Calculated properties

At the GGA-PBEsol level, PdAu in #187 shows a formation energy of -0.03 eV per atom.
At the PET-OMat-S (machine-learned potential) level, ordered Hf0.5Zr0.5N in #12 shows a volume of 11.9 Å³ per atom.
At the MACE-MPA-0 (machine-learned potential) level, BaCaAl4Pb2Si2 in P3m1 (1 + 1 superlattice) shows a shear modulus (Hill average) of 13.93 GPa, a Young's modulus (Hill average) of 37.69 GPa, an elastic constant C11 of 64.83 GPa, an elastic constant C12 of 26.33 GPa, an elastic constant C13 of 34.74 GPa and an elastic constant C33 of 64.25 GPa.
According to MS2, a 2D sheet of ordered In0.5Ga0.5Te (bilayer, parallel stacking, Te above a hollow site) has a computed band gap of 1.10 eV.